With TASK, we obtain for Rb<sub>2</sub>NaTa<sub>3</sub>O<sub>9</sub> (P-3m1) (remark: doubtful) a hole mass (harmonic mean over directions) of 1.497 m_e. With r²SCAN, we obtain for Sc<sub>3</sub>InGaN<sub>5</sub> (Imm2) (-1.5% (001) biaxial strain) a hole mass (harmonic mean over directions) of 0.478 m_e, an energy relative to the unstrained cell of 7.783 meV/atom and a mean in-plane stress, positive in tension of -7.192 GPa. Calculations on KGaGeO<sub>4</sub> (I-4) (-3% [110] uniaxial strain, lateral dimensions fixed) with GGA-PBEsol (remark: doubtful) yield a hole mass (harmonic mean over directions) of 3.879 m_e. Calculations on CrFCl<sub>2</sub> (Immm) (+2% (001) biaxial strain) with rev-vdW-DF2 (remark: doubtful) yield a hole mass (harmonic mean over directions) of 3.318 m_e. With GGA-PBEsol, we obtain for LaYAl<sub>2</sub>O<sub>6</sub> (Imm2) (+0.8% axial strain in the [100] direction) (remark: doubtful) a hole mass (harmonic mean over directions) of 1.645 m_e. Calculations on Ge<sub>2</sub>TeS<sub>3</sub> (C2) (+1% axial strain in the [010] direction) with AM05 (remark: doubtful) yield a hole mass (harmonic mean over directions) of 1.445 m_e. Calculations on Ga<sub>2</sub>Al<sub>3</sub>N<sub>5</sub> (Imm2) with GGA-PBEsol yield a hole mass (harmonic mean over directions) of 0.888 m_e. Calculations on tetragonal silver gallium sulfide with GGA-PBEsol yield a hole mass (harmonic mean over directions) of 0.352 m_e.